DFT results

Formula & Symmetry & Functional & Formation enthalpy [eV per atom] \\
\hline
LiHfPtTl & F-43m & MACE-MPA-0 (machine-learned potential) & -0.53 \\